Computed values

RuO4 adsorbed on bare Ta(110), coverage 0.81 per nm², reacted: split into RuO (on Ta) and 3 × O (on Ta), 3 Ru-O bonds opened / rev-vdW-DF2 / length of the shortest adsorbate-to-surface Ru-Ta bond 2.38 Å